Crystal; Space group; System; Method; Remark; Result
D022 TaPd3; I4/mmm; Sc substituting for Ta, 20% Sc; r2SCAN+SOC; -; density of electronic states g(E) within roughly 0.4 eV on either side of the Fermi level 0.373 states/eV per atom
Fe1 Ga4 Sr1; #51; -; r²SCAN; -; "length of lattice vector a 7.766 angstrom; cell parameter along the b axis 3.976 angstrom; c-axis length 7.404 angstrom"
La2Rh4Ge3Si; P-4m2; -; r²SCAN; -; "length of lattice vector a 4.268 angstrom; c-axis length 10.08 angstrom"
B2 PdAl; Pm-3m; Bi substituting for Pd, 1 in 16; GGA-PBEsol; -; density of electronic states g(E) within roughly 0.4 eV on either side of the Fermi level 0.296 states/eV per atom
Al4 As2 Ga1 Sb3; #8; -; DD-RSH-CAM; -; "theoretical largest Eg near the Fermi energy 1.384 eV; theoretical HOMO-LUMO energy gap ΔEHL 1.384 eV"
Au2 Mg1 Sc3; #26; neutral vacant gold site (next to 4 Mg and 5 Sc), 24-atom supercell; r²SCAN; -; density of electronic states g(E) within roughly 0.4 eV on either side of the Fermi level 0.691 states/eV per atom
In7 Ni3; #229; lead substituting for indium (4-fold site), 1 out of 28; GGA-PBEsol; -; substitution energy 0.4 eV
K3 Na3 Nb8 O35 P5; #155; nitrogen substituting for oxygen (site 6 of 7), 1 out of 35; GGA-PBEsol; -; substitution energy 3.0 eV
Cd5 S2 Se3(1 0 0) surface; #5; film 4.7 angstroms in thickness; r²SCAN; -; E_vac − E_VBM 6.2 eV
Ir2 Sc3 Sn1; #123; -; r²SCAN; -; atomic volume 19 A^3/atom
Ba1 O3 Rh1 Sr1(1 0 0) surface; #12; film 6.5 angstroms in thickness; r²SCAN; -; "nearest-neighbor distance averaged over all atoms 2.238 angstrom; z_max − z_min of the slab's atomic positions 4.164 angstrom; shortest nearest-neighbor distance 1.931 angstrom"
Ba2Ga7Sn; P-4m2; neutral Ga interstitial, 30-atom cell, from the pure elements; vdW-DF-cx; doubtful: it includes the strain energy of another functional's geometry; formation enthalpy 2.2 eV
Ga3 Sr2 Zn6; -; slab model of the (10-10) surface, roughly 13 angstroms thick, using the ordered phase's crystallographic axes, outermost gallium atoms replaced by aluminum; SOGGA; -; electron work function 3.3 eV
AgCu2; P3112; (0001) surface, 13.0 Å film; HSE; -; density of electronic states g(E) within roughly 0.2 eV on either side of the Fermi level 0.258 states/eV per atom
Li2 S2 Si1 Te2 Zn1; #5; -; WC; -; atomic volume 23 A^3/atom
Al12 Cr1; -; slab model of the (001) surface, ≈8 Å thick, Al → Si substitution at the outermost Al sites; r²SCAN; -; density of electronic states g(E) within roughly 0.2 eV on either side of the Fermi level 0.517 states/eV per atom
Ba1 Ge2 Mn2(1 0 0) surface; #139; film 6.0 angstroms in thickness; SOGGA; -; electron work function 3.3 eV
Al1 K1 S1 Te1; #24; -; r²SCAN; -; theoretical band gap 3.5 eV
Ag1 Au1(11-20) surface; #187; film 5.7 angstroms in thickness; r2SCAN+rVV10; -; electron work function 4.6 eV
Al2 Ir2 Mn1 Ni1 Zr2; #115; -; PBEsol+DMFT; -; "largest paramagnetic-state d-shell local moment at long times 0.793 Bohr magnetons; max. instantaneous d moment 2.042 Bohr magnetons"
Ag2 Cd1 Se2 Si1 Te2(1 1 0) surface; #42; film 12.1 angstroms in thickness; r²SCAN; doubtful: the cells may differ in a second way, such as a distortion that only some of them made, so their differences needn't come from the stated change; electron affinity χ 4.5 eV
Na4 Ni1 O6 Te1; #2; neutral vacant sodium site (site 5 of 5), 48-atom supercell, referenced to the pure elements; r2SCAN+rVV10; -; formation enthalpy 3.4 eV
Cl6 Cs2 Cu1 Mn1(1 0 0) surface; #139; film 14.4 angstroms in thickness; GGA-PBEsol; -; electron work function 5.8 eV
Pt5 Ti1(1 0 0) surface; #65; film 9.7 angstroms in thickness; AM05; doubtful: it includes the strain energy of another functional's geometry; γ_surf 2.6 J m-2
α-PbO2-type magnesium difluoride(0 1 0) surface; -; film 5.6 angstroms in thickness; GGA-PBEsol; -; γ_surf 0.8 J m-2
In5AlN3As3; Cm; neutral In vacancy (site 2 of 5), 36-atom cell; r²SCAN; -; density of electronic states g(E) within roughly 0.4 eV on either side of the Fermi level 0.211 states/eV per atom
Br2 Cl1 Rb1 Tl2; #8; -; MS1; doubtful: it includes the strain energy of another functional's geometry; energy relative to the composition-weighted average of Tl3ClBr2 and Rb3ClBr2 in their P-3m1 forms 0.585 meV per atom
Au2 Ba1 Ca1 Sb2; #12; -; r²SCAN; -; theoretical band gap 0.0 eV
Zr3Ir; C2; Cu substituting for Ir, 1 in 8; r²SCAN; -; substitution energy 2.1 eV
HgPo; P3121; -; optB88-vdW; -; "theoretical largest Eg near the Fermi energy 0.257 eV; theoretical HOMO-LUMO energy gap ΔEHL 0.257 eV"
Ge1 La6 S2 Te3(0 1 0) surface; #12; film 6.4 angstroms in thickness; SevenNet-l3i5 (machine-learned potential); -; γ_surf 0.6 J m-2
C3 Ta2 W1; #139; -; r²SCAN; -; formation energy per atom -0.4 eV per atom